First-principles data

compound, case, functional, remark, result
Hf2Si2O5N2 glass, "reaction Si-N + HCl → Si-Cl + H-N of one molecule with one Si-N bond, one reaction site chosen for its low-lying saddle point, scissile bond 1.75 Å, target Si with a first shell of 2 O and 2 N, leaving N shared by 3 Si at 110° and 120° to the scissile bond", transition-state theory on r²SCAN+rVV10, not checked against measurements; a learned potential made the glass; other bonds change too; may be several orders of magnitude too high; the search is unsure in glasses with a metal; the attacked bond doesn't fully break; a higher saddle may lie on the way; no tunnelling or back reaction, "log10 of the rate per bond in s⁻¹ (in equilibrium with the gas at 1 bar, 25 °C) -17.4"
Si2N2O glass, "reaction Si-N + CH3OH → Si-OCH3 + H-N of one molecule with one Si-N bond, one representative 1.75 Å bond, attacked Si coordinated by 1 O and 3 N, leaving N by 3 Si at 87° and 134° to that bond", transition-state theory on r²SCAN+rVV10, not checked against measurements; a learned potential made the glass; other bonds change too; may be several orders of magnitude too high; the attacked bond doesn't fully break; no tunnelling or back reaction, "log10 of the rate per bond in s⁻¹ (in equilibrium with the gas at 1 bar, 25 °C) -44.8"
amorphous TiO2, "reaction Ti-O + CH3OH → Ti-OCH3 + H-O of one molecule with one Ti-O bond, at one 1.93 Å bond picked for a low product, with the attacked Ti bonded to 5 O, and the leaving O to 2 Ti at an angle of 155° to the bond", transition-state theory on r²SCAN+rVV10, not checked against measurements; a learned potential made the glass; other bonds change too; may be several orders of magnitude too high; the search is unsure in glasses with a metal; the attacked bond doesn't fully break; includes a lasting rearrangement of the glass; no tunnelling or back reaction, "log10 of the rate per bond in s⁻¹ (in equilibrium with the gas at 1 bar, 25 °C) -13.4"
Ta2O5 glass, "reaction Ta-O + H2S → Ta-SH + H-O of one molecule with one Ta-O bond, at a typical Ta–O–Ta linkage of 167°, breaking bond 2.02 Å, target Ta bonded to 6 O, leaving O to 2 Ta", transition-state theory on r²SCAN+rVV10, not checked against measurements; a learned potential made the glass; other bonds change too; the search is unsure in glasses with a metal; the attacked bond doesn't fully break; no tunnelling or back reaction, "log10 of the rate per bond in s⁻¹ (in equilibrium with the gas at 1 bar, 400 °C) -14.7; log10 of the rate per bond in s⁻¹ (in equilibrium with the gas at 1 bar, 900 °C) -6.4"
La2Si2O7 glass, "reaction Si-O + CH3OH → Si-OCH3 + H-O of one molecule with one Si-O bond, at one 1.63 Å bond picked for a low transition state and for a low product, with the attacked Si bonded to 4 O, and the leaving O to 1 Si and 2 La at angles of 100° and 130° to the bond", transition-state theory on r²SCAN+rVV10, not checked against measurements; a learned potential made the glass; other bonds change too; the search is unsure in glasses with a metal; the highest of 2 saddles; includes a lasting rearrangement of the glass; no tunnelling or back reaction, "log10 of the rate per bond in s⁻¹ (in equilibrium with the gas at 1 bar, 400 °C) 3.7; log10 of the rate per bond in s⁻¹ (in equilibrium with the gas at 1 bar, 900 °C) 3.7"
Zr2Al2O7 glass, "reaction Zr-O + NH3 → Zr-NH2 + H-O of one molecule with one Zr-O bond, d(Zr–O) = 2.03 Å, site selected for a low-lying TS and product, Zr attacked (7 O neighbours), O leaving (1 Al + 2 Zr, at 104° and 129° to the bond)", transition-state theory on r²SCAN+rVV10, not checked against measurements; a learned potential made the glass; other bonds change too; the search is unsure in glasses with a metal; the attacked bond doesn't fully break; no tunnelling or back reaction, "log10 of the rate per bond in s⁻¹ (in equilibrium with the gas at 1 bar, 400 °C) -4.0; log10 of the rate per bond in s⁻¹ (in equilibrium with the gas at 1 bar, 900 °C) -0.3"
"a-Si:H (10% H, H12Si108 cell)", "reaction Si-Si + H2S → Si-SH + H-Si of one molecule with one Si-Si bond, one typical site, d(Si–Si) = 2.36 Å, attacked Si bound to 4 Si, leaving Si to 4 Si, ∠(attacked–leaving–neighbor) = 88°, 102°, 111°", transition-state theory on r²SCAN+rVV10, not checked against measurements; a learned potential made the glass; other bonds change too; some cells of the glass have a lower form; no tunnelling or back reaction, "log10 of the rate per bond in s⁻¹ (in equilibrium with the gas at 1 bar, 400 °C) -15.9; log10 of the rate per bond in s⁻¹ (in equilibrium with the gas at 1 bar, 900 °C) -6.8"
amorphous CaMgSi2O6, "reaction Ca-O + H2 → Ca-H + H-O of one molecule with one Ca-O bond, at one 2.47 Å bond picked as typical, with the attacked Ca bonded to 5 O, and the leaving O to 1 Si, 2 Mg and 1 Ca at angles of 92°, 97° and 117° to the bond", transition-state theory on r²SCAN+rVV10, "not checked against measurements; a learned potential made the glass; other bonds change too; may be several orders of magnitude too high; the search is unsure in glasses with a metal; rough, as the saddle's unstable mode wasn't resolved; includes a lasting rearrangement of the glass; no tunnelling or back reaction", "log10 of the rate per bond in s⁻¹ (in equilibrium with the gas at 1 bar, 25 °C) -41.4"